When tetragonal GdRu5Si3B (P4/nmm, No. 129) is calculated with DFT (r2SCAN), the largest local moment is 6.98 Bohr magnetons, the J_s is 0.50 T and the magnitude of the spin polarization at the Fermi level is 18 %.